Simulation summary

Within r²SCAN, Ba3Ta5O15 (space group P4/mbm) is found to have a distance between the nearest tantalum and oxygen atoms of 1.96 Å and a distance between the nearest barium and oxygen atoms of 2.80 Å.

Within r2SCAN+rVV10, WMoSeS3 (space group P3m1) is found to have a distance between the nearest molybdenum and sulfur atoms of 2.41 Å, a distance between the nearest tungsten and sulfur atoms of 2.41 Å and a distance between the nearest molybdenum and selenium atoms of 2.51 Å.

Nd5As2O10Cl (space group C2/m) was studied in r²SCAN, where its distance between the nearest arsenic and oxygen atoms equals 1.76 Å, its distance between the nearest neodymium and oxygen atoms equals 2.30 Å and its distance between the nearest oxygen and chlorine atoms equals 3.26 Å.

Ag2VF6 (space group P42/mnm) was studied in r2SCAN+U, where its distance between the nearest vanadium and fluorine atoms equals 1.81 Å and its distance between the nearest silver and fluorine atoms equals 2.36 Å.

LiCaGaN2 (space group P21/c) was studied in r²SCAN, where its distance between the nearest gallium and nitrogen atoms equals 1.97 Å, its distance between the nearest lithium and nitrogen atoms equals 2.06 Å and its distance between the nearest calcium and nitrogen atoms equals 2.43 Å.

Within r2SCAN+rVV10, BiSiTe3 (space group R-3) is found to have a distance between nearest silicon atoms of 2.31 Å, a distance between the nearest silicon and tellurium atoms of 2.52 Å and a distance between the nearest bismuth and tellurium atoms of 3.16 Å.

Within r2SCAN+rVV10, Mg2Cd2TeSe3 (space group C2) is found to have a distance between the nearest magnesium and selenium atoms of 2.56 Å, a distance between the nearest cadmium and selenium atoms of 2.65 Å and a distance between the nearest magnesium and tellurium atoms of 2.76 Å.

LaRhAs (space group I41md) was studied in r²SCAN, where its distance between the nearest rhodium and arsenic atoms equals 2.46 Å and its distance between the nearest lanthanum and arsenic atoms equals 3.21 Å.

Within r2SCAN+rVV10, BiAsSe (space group Pnma) is found to have a distance between nearest arsenic atoms of 2.52 Å and a distance between the nearest bismuth and selenium atoms of 2.77 Å.

NASICON-type AgHf2(PO4)3 was studied in r²SCAN, where its distance between the nearest phosphorus and oxygen atoms equals 1.53 Å, its distance between the nearest hafnium and oxygen atoms equals 2.04 Å and its distance between the nearest silver and oxygen atoms equals 2.57 Å.

green phase BaY2CuO5 was studied in r²SCAN, where its distance between the nearest copper and oxygen atoms equals 1.97 Å, its distance between the nearest yttrium and oxygen atoms equals 2.27 Å and its distance between the nearest barium and oxygen atoms equals 2.60 Å.

CoTiF6 (space group R-3) was studied in r2SCAN+U, where its distance between the nearest titanium and fluorine atoms equals 1.88 Å and its distance between the nearest cobalt and fluorine atoms equals 2.03 Å.

GdTa3O9 (space group P21/m) was studied in r²SCAN, where its distance between the nearest tantalum and oxygen atoms equals 1.84 Å and its distance between the nearest gadolinium and oxygen atoms equals 2.37 Å.

K2TiS3 (space group C2/c) was studied in r2SCAN+rVV10, where its distance between the nearest titanium and sulfur atoms equals 2.21 Å and its distance between the nearest potassium and sulfur atoms equals 3.14 Å.

Na2Si2O5 (space group P21/c) was studied in r²SCAN, where its distance between the nearest silicon and oxygen atoms equals 1.58 Å and its distance between the nearest sodium and oxygen atoms equals 2.29 Å.

GaCrTeO6 (space group P42nm) was studied in r2SCAN+U, where its distance between the nearest tellurium and oxygen atoms equals 1.93 Å, its distance between the nearest gallium and oxygen atoms equals 1.96 Å and its distance between the nearest chromium and oxygen atoms equals 1.98 Å.